Simulation summary

Formula; Case; Method; Remark; Result
gas-phase reaction Ge(OEt)2 → GeH(OEt) + MeCHO; -; r2SCAN-D4//PBE0-D3(BJ); not checked against measurements; ΔrH(298 K) 174.8 kJ/mol
gas-phase proton-transfer reaction WF6 + CH3OH → W(CH3O)F5 + HF; -; CCSD(T)//ωB97X-D3(BJ); the same calculation in ωB97M-V missed its lab check on transition metals' reaction enthalpies; reaction enthalpy ΔH_r (298 K) -27.5 kJ/mol
gas-phase reaction cyclo[CH(CH3)CH2CH2CH2CH2CH2] → cyclo[CH(CH3)CH2CH2CH2CHCH] + H2; -; ωB97M-V//PBE0-D3(BJ); not checked against measurements; heat of reaction, ΔH, at 298 K 125.6 kJ/mol
the gas-phase reaction Y(NMe2)3 → YH(NMe2)2 + MeN=CH2; -; ωB97M(2)//PBE0-D3(BJ); not checked against measurements; ΔrH(298 K) 187.6 kJ/mol
gas-phase reaction Si(OEt)4 + H2S → Si(OEt)3(SH) + EtOH; -; PBE0-D3(BJ); not checked against measurements; "ΔrH(298 K) 48.9 kJ/mol; entropy of reaction at 298 K and 1 bar 40 J/(mol K)"
the gas-phase reaction HfCpCl3 + cyclo[OSiH2OSiH2OSiH2] → Hf(OSiH2OSiH2OSiH2(cyclo[CHCHCHCHCH]))Cl3; "second reactant: a molecular model of a siloxane ring of three Si; surface modeled: silica"; ωB97M-V//ωB97X-D3(BJ); "not checked against measurements; the new group bends back onto the metal, which a surface may not allow"; "reaction enthalpy ΔH_r (298 K) 51.1 kJ/mol; Δ_rG(100 °C, 1 bar) 116.6 kJ/mol; Δ_rG(200 °C, 1 bar) 134.9 kJ/mol; Δ_rG(300 °C, 1 bar) 153.0 kJ/mol; Δ_rG(400 °C, 1 bar) 171.0 kJ/mol"
gas-phase reaction Pt(MeCp)(CH3)3 → Pt(MeCp)(CH2)(CH3) + CH4; -; r2SCAN+rVV10//PBE0-D3(BJ); not checked against measurements; heat of reaction, ΔH, at 298 K 85.6 kJ/mol
the gas-phase reaction MoOF → MoO + F; -; CCSD(T)//PBE0-D3(BJ); -; heat of reaction, ΔH, at 298 K 587.1 kJ/mol
gas-phase reaction Zr(iBu)(NMe2)3 → ZrH(NMe2)3 + Me2C=CH2; -; ωB97M-V//PBE0-D3(BJ); not checked against measurements; "ΔrH(298 K) 98.1 kJ/mol; free energy change ΔG for the reaction at 298 K, 1 bar 48 kJ/mol; free energy change ΔG for the reaction at 500 K, 1 bar 10 kJ/mol; free energy change ΔG for the reaction at 700 K, 1 bar -27 kJ/mol"
gas-phase reaction PtCl2(CO)2 → PtCl(CO)2 + Cl; -; RPBE//PBE0-D3(BJ); not checked against measurements; heat of reaction, ΔH, at 298 K 289.0 kJ/mol
the gas-phase reaction Mo(NMe2)6 + NH3 → Mo(NH2)(NMe2)5 + HNMe2; -; ωB97M-V//PBE0-D3(BJ); not checked against measurements; "ΔrH(298 K) 16.2 kJ/mol; free energy change ΔG for the reaction at 298 K, 1 bar 1 kJ/mol; free energy change ΔG for the reaction at 500 K, 1 bar -9 kJ/mol; free energy change ΔG for the reaction at 700 K, 1 bar -19 kJ/mol"
gas-phase proton-transfer reaction InF3 + CH3OH → In(CH3O)F2 + HF; -; CCSD(T)//ωB97X-D3(BJ); -; reaction enthalpy ΔH_r (298 K) 16.6 kJ/mol
gas-phase reaction Zr(N(CH3)2)4 + cyclo[NHSiH2NHSiH2] → Zr(NHSiH2NHSiH2N(CH3)2)(N(CH3)2)3; "second reactant: a molecular model of a silazane ring of two Si; surface modeled: silicon nitride"; PBE0-D3(BJ)//ωB97X-D3(BJ); "not checked against measurements; the new group bends back onto the metal, which a surface may not allow; a structure keeps a stray imaginary mode"; reaction enthalpy ΔH_r (298 K) -130.3 kJ/mol
the gas-phase reaction Hf(NMe2)4 + NH3 → Hf(NH2)(NMe2)3 + HNMe2; -; ωB97M(2)//PBE0-D3(BJ); not checked against measurements; ΔrH(298 K) 7.9 kJ/mol
gas-phase reaction HfI4 + NH3 → HfI3(NH2) + HI; -; PBE0-D3(BJ); not checked against measurements; "ΔrH(298 K) 63.6 kJ/mol; entropy of reaction at 298 K and 1 bar 48 J/(mol K)"
gas-phase reaction Zn(NEt2)2 + H2O → Zn(NEt2)(OH) + HNEt2; -; PBE0-D3(BJ); not checked against measurements; "ΔrH(298 K) -14.9 kJ/mol; entropy of reaction at 298 K and 1 bar 43 J/(mol K)"